We ran an independent-particle absorption spectrum with spin-orbit coupling (r2SCAN, with HSE06's shift) on Cd17Ge2Te17 (Pmm2, No. 25) (gap: HSE06, wavelength: 589, thickness: 500) and found that its calculated optical absorption edge minus bandgap (with SOC) is 0.00 eV, its refractive index at 589 nm including spin-orbit coupling is 3.24 and its birefringence Δn at 589 nm including spin-orbit coupling is 0.146. When K2CuCdSiAs3 (Pm) (gap: HSE06, wavelength: 589, thickness: 500) is calculated with an independent-particle absorption spectrum with spin-orbit coupling (r2SCAN, with HSE06's shift), the calculated optical absorption edge minus bandgap (with SOC) is 0.39 eV, the refractive index at 589 nm including spin-orbit coupling is 3.34 and the birefringence Δn at 589 nm including spin-orbit coupling is 1.817.